Computed values

tetragonal Zn4BeTe5 (I-4m2) by PET-MAD-S 1.6 (machine-learned potential) -> shear modulus (Hill average) 26.14 GPa, Young's modulus (Hill average) 66.55 GPa, elastic constant C11 88.12 GPa, elastic constant C12 19.31 GPa, elastic constant C13 38.16 GPa, elastic constant C33 71.88 GPa
tetragonal Mg2STe (I-42d) by DFT (r2SCAN) -> shear modulus (Hill average) 17.23 GPa, Young's modulus (Hill average) 46.16 GPa, elastic constant C11 61.11 GPa, elastic constant C12 41.48 GPa, elastic constant C13 41.66 GPa
monoclinic BiPTe2I2 (Pm) by PET-OMat-S+D3(BJ) (machine-learned potential) -> shear modulus (Hill average) 8.83 GPa, Young's modulus (Hill average) 22.96 GPa, Poisson's ratio (Hill average) 0.300
tetragonal Al4Ti2Hf (I4/mmm) by PET-OMAD-S (machine-learned potential) -> shear modulus (Hill average) 64.43 GPa, Young's modulus (Hill average) 160.0 GPa, elastic constant C11 186.5 GPa, elastic constant C12 87.42 GPa, elastic constant C13 63.52 GPa, elastic constant C33 142.8 GPa
monoclinic HgZnCd3Se4Te (Cm) by MACE-MPA-0 (machine-learned potential) -> shear modulus (Hill average) 14.58 GPa, Young's modulus (Hill average) 39.03 GPa, highest zone-centre vibration of the computed cell 188.8 cm⁻¹, energy of mixing from Cd3Hg2Se4Te and Cd3Zn2Se4Te in the Cm structure 5.556 meV/atom, Poisson's ratio (Hill average) 0.338, longitudinal speed of sound in a polycrystal 3.220 km/s
Cd2Hg2SeTe3 (R3m) by Stillinger-Weber (force field) -> shear modulus (Hill average) 18.69 GPa, Young's modulus (Hill average) 49.26 GPa, elastic constant C11 72.13 GPa, elastic constant C12 32.38 GPa, elastic constant C13 30.12 GPa, elastic constant C33 75.52 GPa
Cs3TlF4 (R3m) by PET-MAD-S 1.6 (machine-learned potential) -> shear modulus (Hill average) 8.98 GPa, Young's modulus (Hill average) 23.69 GPa, elastic constant C11 35.53 GPa, elastic constant C12 16.63 GPa, elastic constant C13 16.80 GPa, elastic constant C33 26.92 GPa
Li2ScBiTe4 (P2/m) by PET-MAD-S 1.6 (machine-learned potential) -> shear modulus (Hill average) 18.98 GPa, Young's modulus (Hill average) 47.49 GPa, Poisson's ratio (Hill average) 0.251, longitudinal speed of sound in a polycrystal 3.149 km/s, transverse speed of sound in a polycrystal 1.816 km/s, elastic Debye temperature 197.6 K
tetragonal ScY2Al (P4/mmm) by PET-MAD-S 1.6 (machine-learned potential) (remark: doubtful: it relaxed to a cell whose proportions differ from the given one's by over 8%) -> shear modulus (Hill average) 35.94 GPa, Young's modulus (Hill average) 87.30 GPa, elastic constant C11 90.13 GPa, elastic constant C12 28.79 GPa, elastic constant C13 36.47 GPa, elastic constant C33 75.32 GPa
Ba2SrMg (P4/mmm) by PET-MAD-S 1.6 (machine-learned potential) -> shear modulus (Hill average) 7.29 GPa, Young's modulus (Hill average) 17.65 GPa, elastic constant C11 19.31 GPa, elastic constant C12 5.37 GPa, elastic constant C13 7.61 GPa, elastic constant C33 12.51 GPa
Cd3ZnSeTe3 (Cm) by Stillinger-Weber (force field) -> shear modulus (Hill average) 22.17 GPa, Young's modulus (Hill average) 57.65 GPa, Poisson's ratio (Hill average) 0.300, longitudinal speed of sound in a polycrystal 3.655 km/s, transverse speed of sound in a polycrystal 1.953 km/s, elastic Debye temperature 207.0 K
chalcopyrite magnesium silicon arsenide by DFT (PBEsol) -> shear modulus (Hill average) 27.03 GPa, Young's modulus (Hill average) 70.88 GPa, elastic constant C11 99.50 GPa, elastic constant C12 45.92 GPa, elastic constant C13 53.24 GPa, elastic constant C33 68.05 GPa
trigonal WPtBaO6 (P312) by PET-OMAD-S (machine-learned potential) -> shear modulus (Hill average) 32.42 GPa, Young's modulus (Hill average) 86.91 GPa, elastic constant C11 161.5 GPa, elastic constant C12 88.41 GPa, elastic constant C13 63.33 GPa, elastic constant C33 101.3 GPa
hexagonal TiZr2C (P-6m2) by SevenNet-0 (machine-learned potential) -> shear modulus (Hill average) 28.08 GPa, Young's modulus (Hill average) 77.05 GPa, elastic constant C11 191.2 GPa, elastic constant C12 101.6 GPa, elastic constant C13 63.51 GPa, elastic constant C33 114.1 GPa
monoclinic Tl3K2CsI6 (Cm) by DFT (PBEsol) -> shear modulus (Hill average) 5.33 GPa, Young's modulus (Hill average) 14.16 GPa, highest zone-centre vibration of the computed cell 102.5 cm⁻¹, energy of mixing from KTlI2 and CsTlI2 in the R3m structure 3.018 meV/atom, Poisson's ratio (Hill average) 0.329, longitudinal speed of sound in a polycrystal 2.048 km/s
orthorhombic ScYGe2 (Amm2) by MACE-MPA-0 (machine-learned potential) -> shear modulus (Hill average) 56.46 GPa, Young's modulus (Hill average) 137.3 GPa, Poisson's ratio (Hill average) 0.216, longitudinal speed of sound in a polycrystal 5.350 km/s, transverse speed of sound in a polycrystal 3.220 km/s, elastic Debye temperature 382.6 K